Computed values

Ti20Ga7Sn8 (space group Cmcm) was studied in r²SCAN (remark: the magnetic order is undecided), where its largest atomic magnetic moment equals 0.60 μ_B, its magnetisation μ0M equals 0.00 T, its Fermi-level spin polarization magnitude equals 0.00 % and its lowest energy among non-FM spin configurations, referenced to FM equals -8 meV per magnetic atom. K2InNbO5 (space group Ima2) was studied in r²SCAN, where its bulk modulus B equals 51 GPa. An oxygen vacancy defect (Vac_O) in HfZrO₄ (space group I4̄m2) was studied in the study of a defect (r2SCAN, against HSE06's band edges), where its oxygen vacancy formation energy (oxygen-poor limit, EF at midgap) equals -0.88 eV. Be₄TeSe₃ (space group R3m) was studied in HSE, where its calculated smallest direct gap equals 3.59 eV and its calculated energy gap including spin-orbit interaction equals 2.00 eV. Within GGA-PBEsol, NaYHf8C2N8 (space group P2/m) is found to have a bulk modulus B of 229 GPa. HfZnGa₅P₇(071) (space group C222) was studied in r²SCAN, where its γ_surf equals 0.9 J/m². Rb₇Hg₄TlTe₄ (space group P4̄3m) was studied in r2SCAN+rVV10, where its density equals 5.85 g/cm^3 and its cohesive energy (E_coh) equals 2.13 eV/atom. LuO(OH) (space group I4/m) was studied in r2SCAN, with faces that a learned potential relaxed and DFT didn't, where its nanoparticle formation energy ΔEf at a size of 5 nm, using slab models relaxed only with a machine-learned interatomic potential equals -2.700 eV/atom. Ti₂VSi₂ (space group P4/mbm) was studied in GGA-PBEsol, where its shear modulus G equals 113 GPa and its modulus of elasticity equals 277 GPa. Dy₄TeSe₅ (space group Fdd2) was studied in HSE (remark: 4f levels left out), where its calculated smallest direct gap equals 1.71 eV and its calculated energy gap including spin-orbit interaction equals 1.55 eV. Within SCAN, hydrogen in an interstitial position (Hᵢ) in InAl₃O₆ (space group R3) (remark: in a cell of 20 atoms, may include the filling of a band) is found to have a binding energy of a single interstitial H atom of -2.53 eV. The (001) surface of Lu2BiO3Cl3 (space group P21/m) was studied in r²SCAN, where its ionization potential equals 7.8 eV. Within r2SCAN+U, the (0001) surface of Ni6O5(O2) (space group P-3m1) is found to have a γ_surf of 1.4 J/m². Within r²SCAN, MnCo₄Sn (space group F4̄3m) is found to have a density of 8.61 g/cm^3, a cohesive energy (E_coh) of 4.21 eV/atom and a density of states at the Fermi level of 1.042 per eV per atom. Within r²SCAN, Nb₆AsS₇ (space group P6̄) is found to have a shear modulus G of 54 GPa and a modulus of elasticity of 137 GPa. Ta11Pd (space group Cmmm) was studied in r²SCAN, where its ΔHf equals -0.1 eV/atom. Within r²SCAN, TiIrPt2 (space group P4/mmm) is found to have a bulk modulus B of 282 GPa. Al₄SbSiTe₃ (space group C2/m) was studied in a fit to the RPA's screening (on r2SCAN's bands), where its screening parameter μ equals 1.13 Å⁻¹. Within GGA-PBEsol, IrPt₃Si₂(001) (space group P4̄m2) is found to have a γ_surf of 2.2 J/m². Within r²SCAN, SrCu₉Si₄ (space group I4/mcm) (slab: large) is found to have an Ead of H using r²SCAN of -0.26 eV. Within r²SCAN, Cu₆PtO₈ (space group C2/m) is found to have a bulk modulus B of 111 GPa. Li₃Cd₄SbTe₈ (space group P4̄) was studied in r2SCAN+rVV10, where its shear modulus G equals 10 GPa and its modulus of elasticity equals 26 GPa. Sm₂Ge₂O₇ pyrochlore was studied in HSE (remark: 4f levels left out), where its calculated smallest direct gap equals 4.94 eV and its calculated energy gap including spin-orbit interaction equals 4.76 eV. Zr₂CuAs (space group P2₁/m) was studied in r²SCAN, where its average volume per atom equals 18 A^3/atom.